{"formula": "Ga3P2Sb", "sg": "P3m1", "xc": "MACE-MPA-0 (machine-learned potential)", "volume [Å3/atom]": 24}
{"formula": "In2PAs", "sg": "P-4m2", "case": "+1.5% biaxial strain in the (001) plane", "xc": "GFN1-xTB (tight binding)", "volume [Å3/atom]": 27}
{"formula": "Hg5S2Se2Te", "sg": "I-4m2", "case": "Imm2 order with 57% unlike pairs", "xc": "GGA-PBE", "volume [Å3/atom]": 31}
{"formula": "CoCuZr4", "sg": "I422", "xc": "GGA-PBEsol", "volume [Å3/atom]": 18}